Calculated properties

Ta [P4$_{2}$/mnm], interstitial He, competing low-energy geometry, He–Ta coordination number 4, d(He–nearest ideal Ta site) = 1.88 Å by r²SCAN → shortest He-Ta interatomic distance 2.06 angstrom